First-principles data

[r²SCAN] gallium zinc oxide (amorphous, 5 Ga per 1 Zn), Ga atom (bonded to 4 O; 3.60 Å from the defect) at an O vacancy holding two H (charge +2; as one H on metal and a hydroxyl; the missing O was bonded to 3 Ga; nearest metals Ga at 1.9 Å, Ga at 2.0 Å, Ga at 2.1 Å, Zn at 3.0 Å and Ga at 3.1 Å) (remark: not checked against measurements; a learned potential made the glass; without the cell's charged background, about 0.2 eV higher per unit of positive charge; with the core hole its sign may differ): initial-state Ga 1s core-level binding energy shift relative to the Ga average in the defect-free film = 0.34 eV, Ga 1s binding energy shift without final-state effects, relative to the same atom in the absence of the defect = -0.04 eV
[r²SCAN] amorphous In-Ga oxide (In:Ga = 1:5), Ga atom (bonded to 4 O; 3.87 Å from the defect) at an O vacancy holding one H (charge +1; as H on metal; the missing O was bonded to 3 Ga; nearest metals Ga at 1.5 Å, Ga at 1.9 Å, Ga at 3.4 Å, Ga at 3.6 Å and Ga at 3.6 Å) (remark: not checked against measurements; a learned potential made the glass; includes a lasting rearrangement of the glass; without the cell's charged background, about 0.2 eV higher per unit of positive charge; with the core hole its sign may differ): initial-state Ga 1s core-level binding energy shift relative to the Ga average in the defect-free film = 0.37 eV, Ga 1s binding energy shift without final-state effects, relative to the same atom in the absence of the defect = 0.12 eV
[r²SCAN] gallium zinc oxide (amorphous, 2 Ga per 1 Zn), Ga atom (bonded to 4 O; 3.94 Å from the defect) at interstitial H (charge +1; as a hydroxyl; nearest metals Ga at 2.5 Å, Ga at 2.6 Å, Ga at 2.7 Å, Zn at 2.9 Å and Ga at 2.9 Å) (remark: not checked against measurements; a learned potential made the glass; includes a lasting rearrangement of the glass; without the cell's charged background, about 0.2 eV higher per unit of positive charge; with the core hole its sign may differ): initial-state Ga 1s core-level binding energy shift relative to the Ga average in the defect-free film = 0.49 eV, Ga 1s binding energy shift without final-state effects, relative to the same atom in the absence of the defect = 0.14 eV
[r²SCAN] a-InGaZnO (In:Ga:Zn = 1:4:1), Ga atom (bonded to 4 O; 3.14 Å from the defect) at an O vacancy holding one H (charge -1; as H on metal; the missing O was bonded to 1 In and 3 Ga; nearest metals Ga at 1.8 Å, Ga at 2.0 Å, In at 2.5 Å, Ga at 2.5 Å and Ga at 3.1 Å) (remark: not checked against measurements; a learned potential made the glass; metals trap two of the electrons, and in HSE06 such forms are almost never as stable as charge +1; without the cell's charged background, about 0.2 eV higher per unit of positive charge; with the core hole its sign may differ): initial-state Ga 1s core-level binding energy shift relative to the Ga average in the defect-free film = 0.32 eV, Ga 1s binding energy shift without final-state effects, relative to the same atom in the absence of the defect = 0.08 eV